Calculated properties

RPBE//r2SCAN+rVV10 predicts that the etch step *HfF4 + *O + HF(g) + H2O(g) → *HfF4-F + *O-H + H2O(g) (HF splitting its H-F bond over HfF4 and O, with H2O as the proton's relay) on fluorinated monoclinic HfO₂(-111) surface at a F coverage of 18.3 nm⁻² (at a site where one Hf atom starts bonded to O at 1.96, O at 1.98, O at 2.22, F at 2.01, F at 2.05, F at 2.14, F at 2.34 Å, 1.31 nm² cell) (remark: not checked against measurements; other bonds change too; the surface is metastable, as it has a lower form) has an energy change of reaction, separated reactants to products after desorption of 1.41 eV and an overall reaction energy at the most favorable site found, separated reactants to separated products of -0.05 eV.

rev-vdW-DF2 gives the surface reaction CNH_ads → NH_ads + C_ads at the Al-terminated (100) surface of RuAl (remark: not checked against measurements) a surface reaction energy ΔE, each adsorbate in its own cell of 0.27 eV.

rev-vdW-DF2 gives the decomposition of chemisorbed or physisorbed AlH(CH₃)Cl to surface-bound AlH(CH₃) and Cl on Al/Sc-terminated Al₃Sc(111) (remark: this method puts whole depositions too far uphill) a surface reaction energy ΔE, each adsorbate in its own cell of -0.33 eV.

rev-vdW-DF2//r2SCAN+rVV10 gives the reaction Si-H* + Hacac → Si-acac* + H2 (Hacac = acetylacetone (enol)) on dimerized Si(100)-(2×1) surface saturated with one H atom per dimer atom (1.18 nm² cell) (remark: not checked against measurements) an E(adsorbed products) − E(separated reactants) of -0.49 eV, a ΔEr for non-interacting reactants going to non-interacting products of -0.42 eV and a desorption energy of the gaseous by-product of 0.08 eV.